| Compound | Case | Functional | Remark | ²H quadrupolar coupling constant (C_Q) [MHz] | Electric-field-gradient (EFG) asymmetry η |
|---|---|---|---|---|---|
| low-density non-crystalline InGaZnO4 (mass density 5.24 g/cm³) | H atom (neighbours Zn at 1.72 Å (which has 3 O), In at 1.99 Å (5 O); nearest O at 2.83 and 2.83 Å) at an O vacancy holding one H (charge -1; as H on metal; the missing O was bonded to 2 In and 2 Zn; nearest metals Zn at 2.1 Å, In at 2.2 Å, In at 2.3 Å, Zn at 2.3 Å and Ga at 3.4 Å) | LAK on r2SCAN geometries | such values missed their lab check, which had only other elements; a learned potential made the glass; it may ionize in a larger cell; metals trap two of the electrons, and in HSE06 such forms are almost never as stable as charge +1 | 0.056 | 0.16 |